Compound	Functional	Remark	Singlet TS enthalpy relative to isolated reactants (T = 298 K) [kJ/mol]
gas-phase protolysis Si(CH3)3(N(CH3)2) + CH3SH → Si(CH3)2(N(CH3)2)(SCH3) + CH4	ωB97M-V//ωB97X-D3(BJ)	this method missed its lab check on activation energies	201.1
homogeneous gas-phase protolytic reaction between SiHF2N(CH3)2 and HF producing SiF3N(CH3)2 and H2	r²SCAN-D4//ωB97X-D3(BJ)	the same calculation in ωB97M-V missed its lab check on activation energies	81.7